* HgMnSSe [P3m1, No. 156]: DFT-PBEsol cell volume per atom 24.9 Å^3/atom
* Ni$_4$Pt [R$\bar{3}$m, No. 166]: DFT-PBE a-axis lattice constant 2.614 Å, c-axis lattice parameter 30.84 Å, D$_{calc}$ 11.74 g/cm³, mean NN distance 2.498 Å, shortest center-to-vertex distance in the Pt coordination polyhedron 2.614 Å, longest Pt–neighbour distance in the first coordination sphere 2.668 Å
* SnZn$_2$GeO$_6$ [R3, No. 146]: DFT-PBEsol m$_h$* (harmonic average over directions) 2.347 m_0
* AsAlNSb [R3m, No. 160], at the lattice parameters of InAlNSb: RPBE+D3 N(E) within ~0.2 eV of E$_F$ 0.447 states/eV per atom, mean Fermi velocity ⟨v$_F$⟩ 6.343 10⁵ m/s
* Ga$_3$P$_2$As [I$\bar{4}$m2, No. 119], at the lattice parameters of In$_3$P$_2$As: PBE0 theoretical band gap E$_g$ 0.90 eV
* ordered Hf$_{0.5}$Ti$_{0.5}$N [P4/mmm, No. 123]: AM05 N(E) within ~0.2 eV of E$_F$ 0.398 states/eV per atom, mean Fermi velocity ⟨v$_F$⟩ 7.522 10⁵ m/s
* SnInLa$_4$Si$_4$ [P4/m, No. 83], at a pressure of 1.5 GPa: PET-OMAD-S (machine-learned potential) cell volume per atom 23.6 Å^3/atom
* ordered Hf$_{0.25}$Zr$_{0.75}$S$_2$ [P$\bar{4}$2m, No. 111]: DFT-PBE lowest zone-center optical phonon frequency (negative if imaginary) 23.45 cm-1